Within GGA-PBEsol, WMoO4 (space group Cmmm) (-0.75% uniaxial strain along [001]) is found to have an electronic density of states near the Fermi level (within about 0.2 eV) of 0.280 states/eV per atom, a direction-averaged ωp of 4.117 eV, a ρ0λ averaged over transport directions of 15.99 10⁻¹⁶ Ω m², an E(ε) − E(0) of 0.753 meV atom⁻¹ and a uniaxial stress (tension positive) of -3.216 GPa.